First-principles data

## H-terminated Si(110), reaction Cl(g) + H* → HCl(g) (abstraction by a radical) at a surface Si atom, A = 1.25 nm² per surface cell
r2SCAN+rVV10 results
ZPE correction to the reaction energy, separated reactants → separated products: -0.03 eV